{"formula": "near-interface Si_C defect in SiO₂/4H-SiC(11-20)", "case": "2.0 Å into the 4H-SiC from interface 2, at a site bonded to 4 Si", "xc": "TASK", "remark": "one site in one model; a metastable level in HSE06; the same calculation in HSE06 missed its lab check", "+1/0 CTL referenced to the 4H-SiC VBM [eV]": 0.11}